DFT results

At the RPBE//rev-vdW-DF2 level, SiH2Br2_ad → SiHBr2_ad + H_ad on the (010) facet of ScSi terminated by both Sc and Si (axis lengths c < a < b) (remark: it probably has a faster way to split; further bonds break past the saddle) shows an energy of the transition state relative to the gas-phase reactant of -1.53 eV. At the HISS level, missing O atom with N added, near the boundary of amorphous HfO2 on amorphous SiO2 (1.5 Å from interface 1 on the amorphous SiO2 side) (remark: one site in one model; the same calculation in HSE06 missed its lab check) shows a transition level above valence band of amorphous HfO2 (+1/-1) of 2.37 eV. According to optB88-vdW//rev-vdW-DF2, the fragmentation of surface-bound Mo(NH)(PF3)3 into surface-bound Mo(NH)(PF3)2 and PF3 on the (001) face of beta-Mo2N terminated by molybdenum and nitrogen (remark: the same calculation in rev-vdW-DF2 missed its lab check; only an estimate, as no saddle converged) has an activation barrier from the adsorbed reactant of 0.04 eV. According to TASK, O interstitial near the amorphous HfO2/amorphous In2O3 interface (charge-dependent bonding (+2: 2 Hf + 1 O, -2: 3 Hf), 2.5 Å within a-HfO2 from interface 1) (remark: one site in one model; includes a wider rearrangement of the stack; the defect moves or rebonds away from this site; not converged with the cell's size; its depth differs with its charge; the same calculation in HSE06 missed its lab check) has a transition level above valence band of amorphous In2O3 (+2/-2) of 0.20 eV. According to r²SCAN+rVV10, the reaction Si-OH + H2S → Si-SH + H2O of one molecule with one Si-OH bond in amorphous SiO2 with one OH group to six Si (modelled as Si36O75H6) (at one 1.61 Å bond picked as typical, with the attacked Si bonded to 4 O, and the leaving O to 1 H and 1 Si at an angle of 120° to the bond, in the product) (remark: the glass is a bond-switching model) has a Bader charge of the attacked Si of 3.14 e and a Bader charge of the molecule's S of -0.68 e. According to PBEsol on HSE06 geometries, Au on Si's site next to S on Si's site in diamond cubic Si (Fd-3m) (charge +1, spin 1, about C3v symmetry, nucleus: Si with 4 Si at 2.35 to 2.36 Å, 7.7 Å from the atom with the most spin, mean of 6 alike) (remark: the ground state is unsure; the isotropic part lacks core polarization) has an isotropic ²⁹Si hyperfine coupling a of -3.53 MHz and an axial ²⁹Si hyperfine coupling b (A∥ = a + 2b) of -1.19 MHz. At the transition-state theory on ωB97M-V//r²SCAN+rVV10 level, the reaction O-H* + TiBr4 → O-TiBr3* + HBr (first ligand exchange) on hydroxylated anatase TiO2(001) with 4.7×10¹⁴ cm⁻² terminal OH groups (1.28 nm² simulation cell) (remark: r2SCAN+rVV10 missed its lab check on barriers; a lower path may exist; other bonds change too) shows a log10 of the rate constant of crossing the barrier in s⁻¹ (from the adsorbed state, 100 °C) of 1.2, a log10 of the rate constant of crossing the barrier in s⁻¹ (from the adsorbed state, 200 °C) of 3.6, a log10 of the rate constant of crossing the barrier in s⁻¹ (from the adsorbed state, 300 °C) of 5.3 and a log10 of the rate constant of crossing the barrier in s⁻¹ (from the adsorbed state, 400 °C) of 6.4. According to LAK on r²SCAN geometries, BP (F-43m) with C on 3.12% of the P sites (1.3×10²¹ cm⁻³) (periodic array of neutral dopants, at the undoped r2SCAN lattice, no spin-orbit coupling) (remark: the same calculation in HSE06 missed its lab check) has an optical effective mass (undoped host with as many holes in rigid bands) of 0.419 m_e and a unscreened plasma energy (undoped host with as many holes in rigid bands) of 2.10 eV. At the PBEsol on r²SCAN geometries level, a single interstitial Mo atom in a-Ru46W28N26 (largest interstitial voids as initial sites, relaxed, arithmetic mean over sites) (remark: the same calculation in r2SCAN missed its lab check; a learned potential made the glass; other atoms move most in some hops; some hops don't start from their lowest state; an estimate, as the glass settled further at some sites; single hops understate the barrier to diffusion) shows a solution energy at the easiest hop's saddle (against bulk Mo) of 1.26 eV. At the PBEsol at r²SCAN's lattice level, the Nb-H pair (Nb_Hf–H_i) in monoclinic HfO2 (charge -1, C1 symmetry, local vibrational mode: the 3rd highest of 3) shows a harmonic wavenumber of 938 cm-1. According to LAK ΔSCF on r²SCAN geometries, an O atom (neighbours Zn at 1.89 Å (which has 4 O), Zn at 1.94 Å (3 O), In at 2.05 Å (4 O), Zn at 2.33 Å (5 O); 3.89 Å from the defect) at an O vacancy with one H 2.7 Å away (charge -1; as H on metal; the missing O was bonded to 1 In and 3 Zn; the metals nearest to the vacant site are In at 1.4 Å, Zn at 2.2 Å, Zn at 2.4 Å, Zn at 3.0 Å and In at 3.2 Å) in a-InGaZnO4 (remark: not checked against measurements; a learned potential made the glass; metals trap two of the electrons, and in HSE06 such forms are almost never as stable as charge +1; includes a lasting rearrangement of the glass; without the cell's charged background, about 0.2 eV higher per unit of positive charge) has a core-level O 1s binding-energy shift (relative to its element's mean in the defect-free film) of -0.86 eV. At the r²SCAN+rVV10//rev-vdW-DF2 level, Ta(CH3)3Cl2 adsorbed on Si-terminated TaSi2(10-12) precovered with 3.9 N(CH3)2 per nm² (1.53 nm² cell) (remark: the same calculation in rev-vdW-DF2 missed its lab check on clean surfaces) shows an adsorption energy (negative if bound) of -0.56 eV.